Simulation summary

Crystal; Space group; Case; Functional; Remark; Result
amorphous Al2O3 surface with OH at an areal density of 7.2 nm⁻²; -; "Si atom (in Cl5Si2; bonded to 3 Cl and Si) of the adsorbed product of the step O-H* + Si2Cl6 → O-Si(SiCl3)Cl2* + HCl (SiCl3 = trichlorosilyl), coverage = 0.90/nm2"; HSE06 ΔSCF on r2SCAN+rVV10 geometries; "not checked against measurements; one small patch, and a learned potential made the glass; the surface is metastable, as it has a lower form; the product may have lower forms"; Si 2p3/2 core-level shift with respect to Si bound to 3 Cl and another Si in gaseous Si2Cl6 -1.20 eV
amorphous Ga2O3; -; "Ga atom (neighbours O at 1.85, 1.92, 1.92, 1.97 and 2.22 Å; nearest metal Ga at 2.95 Å; 3.56 Å from the defect) at an O vacancy (charge +2; the missing O was bonded to 3 Ga; nearest metals Ga at 1.6 Å, Ga at 2.1 Å, Ga at 2.2 Å, Ga at 3.1 Å and Ga at 3.3 Å)"; r2SCAN ΔSCF; "not checked against measurements; a learned potential made the glass; includes a lasting rearrangement of the glass; without the cell's charged background, about 0.2 eV higher per unit of positive charge"; XPS chemical shift ΔEb of the Ga 2p level relative to its mean in the defect-free film 0.26 eV
splitting of surface-bound MoBr into surface-bound Mo and Br atoms on (10-11)-oriented, Si-terminated hexagonal MoSi2; -; -; RPBE//rev-vdW-DF2; "no saddle, and the path may rise further; the top lies below the separated reactants or products"; forward barrier on the proposed reaction coordinate, measured from the adsorbed reactant 0.95 eV
beta-Si3N4; P63/m; P on Si's site next to P on Si's site, net spin 0 μB at charge 0 and 1 μB at charge -1; hybrid DFT (HSE06); "it has rearranged away from the named sites; one charge is never the lowest (negative U); such values missed their lab check"; "lattice relaxation energy in charge state 0, starting from the relaxed structure of charge state -1 2.11 eV; Huang–Rhys factor S for relaxation in charge state 0 from the geometry of charge state -1 29; effective phonon frequency ħΩ for charge state 0 in the 0/-1 configuration coordinate diagram 69 meV; effective phonon frequency ħΩ for charge state -1 in the 0/-1 configuration coordinate diagram 37 meV; 0 K emission peak width (FWHM) for capture of a VBM hole by the -1 charge state 0.66 eV"
amorphous In-Ga-Zn oxide (In:Ga:Zn = 2:3:1); -; "O atom (bonded to 1 In and 2 Ga; to 3 Ga without the defect; 2.80 Å from the defect) at an O vacancy (charge +2; the missing O was bonded to 1 In and 2 Ga; nearest metals Ga at 2.0 Å, In at 2.0 Å, Ga at 3.0 Å, Ga at 3.1 Å and Ga at 3.5 Å)"; DFT (r2SCAN); "not checked against measurements; a learned potential made the glass; without the cell's charged background, about 0.2 eV higher per unit of positive charge; with the core hole its sign may differ"; "O 1s binding energy shift without final-state effects, relative to the O average in the defect-free film 0.73 eV; initial-state chemical shift of the O 1s XPS binding energy from the same atom's defect-free value 0.19 eV"
monoclinic ZrO2; P21/c; nearest-neighbor Ta_Zr–Ge_Zr pair, charge +1, atom: O with 1 Ge at 1.93 Å, 1 Ta at 2.11 Å and 1 Zr at 2.22 Å, 1.9 Å from the defect; HSE06 ΔSCF on r2SCAN geometries; such values missed their lab check; "oxygen 1s core-electron binding energy minus its value at the same site in the defect-free lattice 0.60 eV; ΔEB(O 1s) relative to the perfect-crystal O site average 0.35 eV"
Mo2C; Pbcn; potassium diffusing by the vacancy mechanism, on the Mo site, paired with a V_Mo, axes a < c < b; PBEsol on r2SCAN geometries; not checked against measurements; solute–vacancy binding energy (positive = attractive) 2.46 eV
4H-SiC; -; vanadium atom occupying a silicon lattice site adjacent to a chlorine atom occupying a carbon lattice site, on the quasi-cubic site of C and the quasi-cubic site of Si, net spin 1 μB at charge +3 and 2 μB at charge +2; DFT (r2SCAN); such barriers missed their lab check, and real ones can be far lower; "Marcus barrier for conduction-band electron capture by the +3 charge state 1.75 eV; classical hole trapping barrier from configuration-coordinate potential energy curves, defect charge +2 before capture 0.00 eV; ΔEb for h⁺ capture (Marcus), initial charge state +2 0.00 eV"
a Si dangling bond (backed by one Ge, one O and one Si) with added OH near the interface of HfO2/SiO2 on Si0.5Ge0.5(001) strained to Si; -; 0.4 Å into the Si0.5Ge0.5 from interface 4, the lower (001) face of Si0.5Ge0.5 against SiO2; DFT (r2SCAN); "one site in one model; shallow levels aren't counted; a lower structure may be missing"; q (E_VBM ≤ EF ≤ E_CBM, Si0.5Ge0.5) 0.00 e
WC; P-6m2; Be dissolved, rich limits from the elemental reference phases or the onset of spontaneous vacancy formation, neglecting secondary compound phases; PBEsol on r2SCAN geometries; "the same calculation in r2SCAN missed its lab check; may not be converged with the cell's size; this route is in doubt"; "Q (V_W mechanism, equilibrium, W-rich, from the most stable site) 13.24 eV; equilibrium activation energy Q for diffusion via W vacancies in the C-rich limit, measured from its lowest-energy site 12.26 eV"
GeO2 layer on the (001) surface of germanium; -; "Ge atom (bonded to 3 O at 1.75 to 1.76 Å and 1 Ge at 2.47 Å; 1.4 Å from the defect's centre; 1.0 Å into the amorphous GeO2 from the interface) at an O vacancy (charge 0; 0.1 Å into the amorphous GeO2 from the interface) in a stack"; HSE06 ΔSCF; "atoms' shifts narrowly missed their lab check; one small model of the interface; includes this model's interface dipole"; BE(Ge 2p) − mean BE(Ge 2p inside defect-free Ge) 1.35 eV
distorted form of the adsorbate-free c-TaN(100) surface; -; "N atom (bonded to 2 C and Zr, and to Ta of the surface; N-C 1.47 Å, N-Zr 2.19 Å, N-surface Ta 2.31 Å) of intact adsorbed ZrCp(NMe2)3, coverage = 0.65/nm2"; r2SCAN ΔSCF on r2SCAN+rVV10 geometries; "not checked against measurements; the thin slab distorts; the surface is metastable, as it has a lower form; the slab is probably too thin, so it may be 0.4 eV off"; "core-level N 1s binding-energy shift (relative to N bonded to 2 C and Zr in gaseous ZrCp(NMe2)3, a mean over 3 such atoms, after adding the adsorbate-free surface's work function) 0.14 eV; initial-state part of the N 1s shift (relative to N bonded to 2 C and Zr in gaseous ZrCp(NMe2)3, a mean over 3 such atoms, after adding the adsorbate-free surface's work function) 2.14 eV; final-state (screening) part of the N 1s shift (relative to N bonded to 2 C and Zr in gaseous ZrCp(NMe2)3, a mean over 3 such atoms, after adding the adsorbate-free surface's work function) -2.00 eV"
bare tetragonal SrTiO3(001), SrO-ended; -; ordered monolayer of the sulfonic acid C6H6O3S (R-SO3H → RSO3* + H*, R = phenyl, H* on a surface anion), surface density 4.95 molecules per nm², 3 in each cell; optB88-vdW on rev-vdW-DF2 geometries; "not checked against measurements; includes a rearrangement of the surface"; monolayer formation energy per molecule from the uncoated substrate and the vapor (negative values favorable) -2.99 eV
Ge; Fd-3m; ordered alloy formed by replacing 1 out of every 16 Ge atoms with Be, neutral Ge15Be supercell, space group R3m, uniaxial tension along [111], all other stress components relaxed; DFT (r2SCAN); -; "lateral strain ε_lat normal to the plane containing the load axis and [1-10] at 15% longitudinal tensile strain -2.2 %; lateral strain ε_lat normal to the plane containing the load axis and [1-10] at 17.5% longitudinal tensile strain -2.3 %; lateral strain ε_lat normal to the plane containing the load axis and [1-10] at 20% longitudinal tensile strain -2.5 %; lateral strain ε_lat normal to the plane containing the load axis and [1-10] at 21.1% longitudinal tensile strain -2.4 %; lateral strain ε_lat normal to the plane containing the load axis and [1-10] at 22.5% longitudinal tensile strain -2.4 %; lateral strain ε_lat normal to the plane containing the load axis and [1-10] at 25% longitudinal tensile strain -0.1 %"
3-atom Al cluster on TiN(111) terminated by a complete F layer at the positions of the next N layer; -; lowest-energy structure found, unreacted with the surface; r2SCAN+rVV10; "this method missed its lab check; rests on an intact structure that is metastable against reacting with the surface; an idealized termination"; "E/atom above the bulk metal 2.17 eV; cluster binding energy per atom with respect to atoms in vacuum (> 0 if bound) 1.57 eV"
OsAl; Pm-3m; free-standing [111] nanowire (d = 0.81 nm), Al10Os10 per period, 20 atoms in total; RPBE on rescaled r2SCAN geometries; "not checked against measurements; partly reconstructed from the ideal cut"; "energy per atom relative to the bulk crystal at 0 K 1.001 eV per atom; effective surface energy γ_eff at 0 K (excess energy per nominal area) 2.36 J/m^2"